Simulation summary

Task: estimate the r2SCAN result for Pd2AlO6 (P42/mnm).
Answer: ΔE_f -1.16 eV per atom

Q: What does r2SCAN give for triclinic Bi3LaO6 (P1)?
A: The ΔE_f is -1.88 eV per atom.